Simulation summary

PBE run on zinc-blende GaP (space group F-43m), neutral Ga vacancy, 32-atom cell (remark: doubtful: the moment doesn't fit the electron count, so bands are partly filled on this k-mesh) finished: net spin moment of the cell = 1.889 μB, largest spin moment on one atom = 0.330 μB
LDA run on InGa3Se3S (space group P3m1), Sb dopant on a Se site (Sb(Se)) (site 3 of 3), sublattice concentration 1/12 (remark: doubtful) finished: net spin moment of the cell = 0.000 μB, largest spin moment on one atom = 0.000 μB
r2SCAN run on AlBN2 (space group R3m), neutral Al vacancy (V(Al)), 28-atom supercell finished: net spin moment of the cell = 3 μB
PBE run on Ti2Si3C5 (space group P3m1), Nb dopant on a Ti site (Nb(Ti)) (site 1 of 2), x_Nb = 25% (remark: doubtful: the moment doesn't fit the electron count, so bands are partly filled on this k-mesh) finished: net spin moment of the cell = 0.501 μB, largest spin moment on one atom = 0.171 μB
PBE run on W3MoO12 (space group P4), Ta dopant on a W site (Ta(W)) (site 3 of 3), sublattice concentration 1/6 (remark: doubtful: the moment doesn't fit the electron count, so bands are partly filled on this k-mesh) finished: net spin moment of the cell = 0.527 μB, largest spin moment on one atom = 0.051 μB
r2SCAN run on B3 AlP, S dopant on a P site (S(P)), sublattice concentration 1/16 (remark: doubtful) finished: net spin moment of the cell = 0.006 μB, largest spin moment on one atom = 0.000 μB
LDA run on willemite-II Si3N4, neutral Si vacancy (V(Si)), 28-atom supercell finished: net spin moment of the cell = 4 μB, largest spin moment on one atom = 0.420 μB
PBE run on Cd6SSe5 (space group Cm), neutral Cd vacancy (V(Cd)) (site 2 of 6), 24-atom supercell (remark: doubtful: the moment doesn't fit the electron count, so bands are partly filled on this k-mesh) finished: net spin moment of the cell = 1.398 μB, largest spin moment on one atom = 0.209 μB
PBEsol+U run on ZnInAlO4 (space group Imma), Ni dopant on an In site (Ni(In)), sublattice concentration 1/4 finished: net spin moment of the cell = 1 μB, largest spin moment on one atom = 0.968 μB
PBEsol run on In2GaAl3N6 (space group P3m1), Se dopant on a N site (Se(N)) (site 6 of 6), x_Se = 16.7% (remark: doubtful) finished: net spin moment of the cell = 0.116 μB, largest spin moment on one atom = 0.053 μB
LDA run on ZrO2 (space group P42/nmc), P substituting for O, 1 in 16 finished: net spin moment of the cell = 1 μB, largest spin moment on one atom = 0.528 μB
PBE run on VMoCo2Si2 (space group P-4m2), neutral Co-on-V antisite, 24-atom cell finished: net spin moment of the cell = 2.614 μB, largest spin moment on one atom = 1.734 μB
LDA run on K2SbNbO6 (space group Amm2), N dopant on an O site (N(O)) (next to 2 Nb), x_N = 8.33% finished: net spin moment of the cell = 1.041 μB, largest spin moment on one atom = 0.716 μB
PBE run on Y2ScInN4 (space group R-3m), neutral Sc vacancy (V(Sc)), 32-atom supercell (remark: doubtful: the moment doesn't fit the electron count, so bands are partly filled on this k-mesh) finished: net spin moment of the cell = 1.931 μB, largest spin moment on one atom = 0.179 μB
r2SCAN run on half-Heusler TiPtSn (space group F-43m), V substituting for Ti, 1 in 8 finished: net spin moment of the cell = 1 μB, largest spin moment on one atom = 1.721 μB
mBJ run on GeSi5N8 (space group Pm), neutral N vacancy (V(N)) (site 8 of 8), 28-atom supercell (remark: doubtful: the moment doesn't fit the electron count, so bands are partly filled on this k-mesh) finished: net spin moment of the cell = 0.504 μB, largest spin moment on one atom = 0.100 μB